Co₂V₃O₁₀ (C2/m); r²SCAN; volume per atom: 9.1 A^3/atom
LuZrIrZn (P4/nmm); r²SCAN; volume per atom: 19.1 A^3/atom
Sr₂ZnO₂Cl₂ (I4/mmm); r²SCAN; volume per atom: 18.0 A^3/atom
LiCl·6H₂O (C2); r²SCAN; volume per atom: 7.8 A^3/atom
EuDy₂S₄ (Pnma); r²SCAN; volume per atom: 23.9 A^3/atom
KNi₄BeAs₂ (P4/mmm); GGA-PBEsol; volume per atom: 15.6 A^3/atom
Ba₂SnAs₂Se₆ (P3̄); r²SCAN; volume per atom: 31.7 A^3/atom
KYMn₂O₆ (Cmmm); r²SCAN; volume per atom: 10.5 A^3/atom